Formula, Case, Theory, Remark, Result
amorphous gallium zinc oxide with an atomic Ga:Zn ratio of 1:2, "Zn atom (bonded to 4 O; 3.49 Å from the defect) at an O vacancy (charge 0; the missing O was bonded to 1 Ga and 3 Zn; nearest metals Zn at 1.4 Å, Ga at 1.7 Å, Zn at 2.5 Å, Zn at 2.7 Å and Zn at 2.8 Å)", DFT-r2SCAN, "such values missed their lab check; a learned potential made the glass; the sign means little, as η is near 1", quadrupole coupling C_Q of ⁶⁷Zn 22.0 MHz; field-gradient asymmetry η 0.93
amorphous gallium zinc oxide with an atomic Ga:Zn ratio of 1:5, "Zn atom (bonded to 3 O at 1.92 to 1.93 Å), defect-free, quenched sample 5", HSE06 on r²SCAN geometries, such values missed their lab check; a learned potential made the glass, quadrupole coupling C_Q of ⁶⁷Zn 46.3 MHz
amorphous In-Ga-Zn-O (In:Ga:Zn = 2:1:3), "Zn atom (bonded to 4 O; 2.85 Å from the defect) at interstitial H (charge -1; as a hydroxyl; nearest metals In at 2.5 Å, In at 2.5 Å, Zn at 2.9 Å, In at 2.9 Å and Zn at 3.0 Å)", HSE06 on r²SCAN geometries, "such values missed their lab check; a learned potential made the glass; metals trap two of the electrons, and in HSE06 such forms are almost never as stable as charge +1; includes a lasting rearrangement of the glass", quadrupole coupling C_Q of ⁶⁷Zn 41.1 MHz
amorphous indium zinc oxide with an atomic In:Zn ratio of 1:5, "Zn atom (bonded to 4 O at 1.95 to 2.01 Å), defect-free, quenched sample 3", HSE06 on r²SCAN geometries, such values missed their lab check; a learned potential made the glass, quadrupole coupling C_Q of ⁶⁷Zn 20.1 MHz
amorphous indium zinc oxide with an atomic In:Zn ratio of 1:2, "Zn atom (neighbours O at 1.88, 1.99 and 2.00 Å; H at 1.68 Å; nearest metal Zn at 2.80 Å; 1.68 Å from the defect) at an O vacancy with two H 4.3 Å away (charge 0; as two H on metals; the missing O was bonded to 4 In; the metals nearest to the vacant site are In at 2.2 Å, In at 2.7 Å, In at 2.7 Å, In at 2.9 Å and Zn at 3.0 Å)", LAK on r²SCAN geometries, such values missed their lab check; a learned potential made the glass; includes a lasting rearrangement of the glass, quadrupole coupling C_Q of ⁶⁷Zn -10.7 MHz; field-gradient asymmetry η 0.88
amorphous In-Ga-Zn oxide (In:Ga:Zn = 1:3:6), "Zn atom (bonded to 5 O; 3.73 Å from the defect) at an O vacancy holding one H (charge -1; as H on metal; the missing O was bonded to 1 In, 1 Ga and 2 Zn; nearest metals Zn at 1.5 Å, Ga at 1.7 Å, Zn at 2.0 Å, In at 2.6 Å and Ga at 3.5 Å)", DFT-r2SCAN, "such values missed their lab check; a learned potential made the glass; metals trap two of the electrons, and in HSE06 such forms are almost never as stable as charge +1; the sign means little, as η is near 1", quadrupole coupling C_Q of ⁶⁷Zn -5.2 MHz; field-gradient asymmetry η 0.96
amorphous Ga-Zn oxide (Ga:Zn = 2:1), "Zn atom (bonded to 4 O; 3.54 Å from the defect) at an O vacancy (charge 0; the missing O was bonded to 2 Ga and 1 Zn; nearest metals Ga at 1.6 Å, Zn at 1.8 Å, Ga at 2.3 Å, Ga at 2.5 Å and Zn at 3.4 Å)", HSE06 on r²SCAN geometries, such values missed their lab check; a learned potential made the glass, quadrupole coupling C_Q of ⁶⁷Zn 11.8 MHz
amorphous indium zinc oxide with an atomic In:Zn ratio of 1:1, "Zn atom (bonded to 5 O; 2.56 Å from the defect) at interstitial H (charge +1; as a hydroxyl; nearest metals Zn at 2.3 Å, Zn at 2.3 Å, Zn at 2.6 Å, In at 2.6 Å and In at 2.8 Å)", LAK on r²SCAN geometries, such values missed their lab check; a learned potential made the glass, quadrupole coupling C_Q of ⁶⁷Zn 24.2 MHz
amorphous gallium zinc oxide with an atomic Ga:Zn ratio of 1:1, "Zn atom (bonded to 4 O at 1.95 to 2.01 Å), defect-free, quenched sample 5", HSE06 on r²SCAN geometries, such values missed their lab check; a learned potential made the glass, quadrupole coupling C_Q of ⁶⁷Zn 32.8 MHz
amorphous indium zinc oxide with an atomic In:Zn ratio of 1:3, "Zn atom (bonded to 4 O; 3.85 Å from the defect) at an O vacancy (charge +2; the missing O was bonded to 3 In and 1 Zn; nearest metals In at 2.0 Å, Zn at 2.3 Å, In at 2.4 Å, In at 2.7 Å and In at 3.5 Å)", LAK on r²SCAN geometries, such values missed their lab check; a learned potential made the glass; includes a lasting rearrangement of the glass, quadrupole coupling C_Q of ⁶⁷Zn 26.1 MHz